Calculated properties

NaMnO2 in No. 13, neutral manganese vacancy defect, supercell of 32 atoms / DFT (r2SCAN) / net spin moment of the cell 1 μB / largest spin moment on one atom 3.199 μB
KNaTaAsO6 in No. 216 / hybrid DFT (HSE06) / calculated band gap 3.7 eV